Simulation summary

Formula	Functional	Isotropic shear modulus [GPa]	Orientation-averaged Young's modulus [GPa]	Effective isotropic Poisson ratio	Elastic constant C11 [GPa]	Elastic constant C12 [GPa]	Elastic constant C13 [GPa]	observed
lime (CaO)	B3LYP	78.2	190	0.215	210	61.4	61.4	shear modulus = 81.2 GPa (lime, 298 K), Young's modulus = 200 GPa (ceramic), Poisson's ratio = 0.212 (rock salt, 298 K, Hill average of single-crystal constants, ultrasonic pulse), C11 = 221.89 GPa (rock salt, 298 K, sound velocities), C12 = 62.4 GPa (B1, single crystal, 295 K)